Calculated properties

| compound | space group | functional | remark | mixing energy relative to Na2MgCl2Br2 and Na2ZnCl2Br2 in the Cmmm structure [meV atom⁻¹] |
|---|---|---|---|---|
| ordered Na2Mg0.5Zn0.5Cl2Br2 | Immm | PBEsol+D3(BJ) | doubtful: it includes the strain energy of another functional's geometry | 0.629 |